Mn<sub>16</sub>MoO<sub>48</sub>Si<sub>15</sub> [P1]; r2SCAN+U; volume 12 Å^3/atom
Pd4PbSnBi2 [Cm]; r2SCAN+rVV10; volume 20 Å^3/atom
La16Cu15ZnSb32 [I-42m]; r²SCAN; volume 25 Å^3/atom
Ag<sub>4</sub>KTe<sub>3</sub> [P4/mmm]; r²SCAN; volume 28 Å^3/atom